rev-vdW-DF2 run on a layer of atomic H on the Si/Ti-terminated TiSi(210) surface, axes b < c < a, 10.3 H atoms/nm² (remark: this method missed its lab check on pure metals) finished: integral adsorption energy per H atom relative to ½ H₂(g), negative if exothermic = -0.13 eV
RPBE on rescaled rev-vdW-DF2 geometries run on a layer of atomic H on the Ni-terminated δ-Ni2Si(100) surface, axes b < a < c, 9.6 H atoms/nm² (remark: the same calculation in rev-vdW-DF2 missed its lab check on pure metals; the clean slab may be magnetic; metastable, as a structure with two adatoms bonded lies lower) finished: integral adsorption energy per H atom relative to ½ H₂(g), negative if exothermic = -0.10 eV
rev-vdW-DF2 run on a layer of atomic H on the ferromagnetic Co(0001) surface, 14.7 H atoms/nm² (remark: this method missed its lab check on pure metals) finished: integral adsorption energy per H atom relative to ½ H₂(g), negative if exothermic = -0.49 eV